Calculated properties

Calculations on the (100) Pt8V3Ti surface (Amm2) with r²SCAN yield a surface formation energy of 1.83 J/m^2. With r²SCAN, we obtain for the (10-1) ReTa2RhBi12O28 surface (P1) a surface formation energy of 0.58 J/m^2. With r²SCAN, we obtain for the (001) Hf5Mg3O13 surface (P-1) a surface formation energy of 1.17 J/m^2. Calculations on the (100) ordered Ba0.5Ca0.5H2 surface (P2_1/m) with r²SCAN yield a surface formation energy of 0.33 J/m^2. Calculations on the (112) surface of MgGeV2O8 (C2/m) with r²SCAN yield a surface formation energy of 0.64 J/m^2. Calculations on the (11-20) Al3CoTi2 surface (R-3m) with r²SCAN yield a surface formation energy of 1.93 J/m^2. With r²SCAN, we obtain for the (112) D022 hafnium trialuminide surface (I4/mmm) a surface formation energy of 1.64 J/m^2. With r²SCAN, we obtain for the (001) Zn7Ta33 surface (P2_1/m) a surface formation energy of 1.18 J/m^2. Calculations on the (100) CoFeTbCaSi4 surface (P2_1/m) with r²SCAN yield a surface formation energy of 1.19 J/m^2. Calculations on the (010) Al2FeY surface (Cmcm) with r²SCAN yield a surface formation energy of 1.22 J/m^2. Calculations on the (10-17) ErKS2 surface (R-3m) with r²SCAN yield a surface formation energy of 0.52 J/m^2. With r²SCAN, we obtain for the (231) ZnIr4 surface (I4/m) a surface formation energy of 2.43 J/m^2.